Calculated properties

Formula & Symmetry & Functional & Remark & Result \\
\hline
orthorhombic Al2Mg4Y & No. 65 & r2SCAN & - & K0 51 GPa \\
trigonal Nb10Ge6S & No. 162 & r2SCAN & - & Fermi-level DOS projected onto Nb 4d orbitals (per eV per Nb atom) 0.68; Fermi-level DOS projected onto Ge 4s orbitals (per eV per Ge atom) 0.009; Fermi-level DOS projected onto Ge 4p orbitals (per eV per Ge atom) 0.076; Fermi-level DOS projected onto S 3p orbitals (per eV per S atom) 0.080 \\
monoclinic potassium lutetium double phosphate (K3Lu(PO4)2) & No. 11 & r2SCAN & - & average K Bader charge 0.87 e; average Lu Bader charge 2.30 e; average P Bader charge 3.86 e; average O Bader charge -1.58 e \\
MnNiPtAl & F-43m & r2SCAN & - & DOS at the Fermi level (SOC included) 0.61 per eV per atom; spin-orbit-corrected cohesive energy E_coh 4.82 eV per atom \\
Ti6Fe7Al16 & Fm-3m & r2SCAN & - & nearest-neighbour Fe–Al distance 2.43 Å; nearest-neighbour Ti–Al distance 2.72 Å \\
Rb3ErAc2Se6 & C2/m & r2SCAN+rVV10 shifted to the HSE06 gap & 4f levels left out & direct absorption onset at α = 1 μm⁻¹ 3.44 eV; calculated onset–gap separation (E_onset − E_gap) 0.32 eV; direct absorption onset at α = 10 μm⁻¹ 3.62 eV; optical absorption coefficient for vertical transitions at a wavelength of 589 nm 0.00 per μm; ideal solar cell efficiency for a 0.5 μm thick absorber with direct absorption only 1.4 % \\
ScNi5Ge2 & Immm & r2SCAN & - & average Sc Bader charge 1.63 e; average Ni Bader charge -0.24 e; average Ge Bader charge -0.21 e \\
triclinic C18H36B20Cu2 & No. 2 & r2SCAN+rVV10 & - & electron effective mass at 3° from the b axis 2.9 m₀; electron effective mass at 13° from [101] 5.7 m₀; electron effective mass at 22° from [10−1] 9.2 m₀ \\